Simulation summary

Y2Mg3Al2 (Cmmm) by r2SCAN => L* 84, redness (a*) -1, b* value 1, CIELAB chroma C* 1